compound, space group, method, ωp [eV], rms electron group velocity at EF [×10⁵ m/s], figure of merit ρ0λ [×10⁻¹⁶ Ω m²], minimum plasma frequency [eV], Drude plasma energy (maximum over directions) [eV], product of bulk resistivity and mean free path (ρ0λ) along the optimal axis [×10⁻¹⁶ Ω m²]
tetragonal CaPdCuAs2, I-4m2, DFT-r2SCAN, 4.39, 7.50, 19.4, 4.29, 4.58, 17.4
YHf4Ir5, P4/mmm, DFT-r2SCAN, 4.48, 4.64, 12.7, 1.35, 5.40, 8.90
tetragonal ZrFe2P2, I4/mmm, DFT-r2SCAN, 3.55, 4.15, 17.3, 3.39, 3.86, 15.7
hexagonal HfCu2, P6/mmm, DFT-r2SCAN, 4.56, 5.38, 13.4, 4.39, 4.89, 11.7